{"formula": "orthorhombic TiCoCu2", "sg": "#47", "xc": "PBE", "magnetic moment [μ_B/atom]": 0.10}
{"formula": "CuCrS2", "sg": "R3m", "case": "(11-20) surface, 3.5 Å film", "xc": "LDA+U", "magnetic moment [μ_B/atom]": 0.75}